Compound, System, Theory, Remark, Result
gaseous PtI4, name: platinum tetraiodide, ωB97M-V//ωB97X-D3(BJ), not checked against measurements, IP_ad (cation rearranges during geometry optimization) 7.99 eV; adiabatic electron affinity (EA_a) 4.59 eV
gaseous PCl(NEtMe), name: chloro(ethylmethylamido)phosphorus, ωB97M-V//ωB97X-D3(BJ), not checked against measurements, IE_ad 6.46 eV
gaseous GeMe(iPr), name: isopropyl(methyl)germanium, ωB97M-V//ωB97X-D3(BJ), not checked against measurements, IE_ad 7.53 eV
gaseous CF3CHOH, -, ωB97M-V//ωB97X-D3(BJ), not checked against measurements, IE_ad 8.16 eV
gaseous NiCl2, name: nickel dichloride, ωB97M-V//ωB97X-D3(BJ), not checked against measurements; a ground state's spin is unsure; spin-contaminated, IE_ad 11.39 eV
gaseous TiCl3(OEt), name: trichloro(ethoxo)titanium, r²SCAN-D4//ωB97X-D3(BJ), not checked against measurements; the ion is at best metastable, IE_ad 10.03 eV
gaseous ZnI2, name: zinc diiodide, B2GP-PLYP-D3(BJ)//ωB97X-D3(BJ), not checked against measurements, IE_ad 9.61 eV; adiabatic electron affinity (EA_a) 1.29 eV
gaseous Ru(iPrCp)2, name: bis(isopropylcyclopentadienyl)ruthenium, PBE0-D3(BJ)//ωB97X-D3(BJ), not checked against measurements, IE_ad 6.83 eV